Calculated properties

ferroelectric LiTaO3 (R3c), Er on Ta's site / DFT-r2SCAN / distance from the Er atom to its nearest neighbour, O (charge +2): 2.08 Å / displacement of the Er atom from the lattice site (charge +2): 0.11 Å / distance from the Er atom to its nearest neighbour, O (charge -1): 2.11 Å / displacement of the Er atom from the lattice site (charge -1): 0.05 Å / distance from the Er atom to its nearest neighbour, O (charge -2): 2.12 Å / displacement of the Er atom from the lattice site (charge -2): 0.03 Å
rutile GeO2, Er on Ge's site / DD-RSH-CAM / distance from the Er atom to its nearest neighbour, O (charge +1): 2.03 Å / displacement of the Er atom from the lattice site (charge +1): 0.39 Å / distance from the Er atom to its nearest neighbour, O (charge 0): 2.03 Å / displacement of the Er atom from the lattice site (charge 0): 0.29 Å / distance from the Er atom to its nearest neighbour, O (charge -1): 2.12 Å / displacement of the Er atom from the lattice site (charge -1): 0.02 Å